Computed values

Crystal & Space group & Theory & Result \\
\hline
rhombohedral BaBi$_2$F$_8$ & R$\bar{3}$m, rhombohedral & PBE & V/N 15.3 Å³/atom \\
orthorhombic PdBF$_5$ & Imm2, orthorhombic & r2SCAN & computed minimum vertical gap between the valence and conduction bands 1.18 eV \\